crystal & symmetry & case & theory & result \\
\hline
W2S3Se & Cm & +1.2% biaxial strain in the (100) plane & r2SCAN+D3(BJ) & calculated smallest direct gap 1.701 eV \\
Co3Pd5 & P4/mmm & -1.5% biaxial strain in the (001) plane & MEAM (force field) & energy relative to the unstrained cell 6.634 meV/atom; mean in-plane stress, positive in tension -5.379 GPa \\
Fe2RuBa3S9 & P-3m1 & - & OFR2 & calculated band gap 0.00 eV \\
Al2In3P2Sb3 & R3m & - & SOGGA & calculated band gap 0.00 eV \\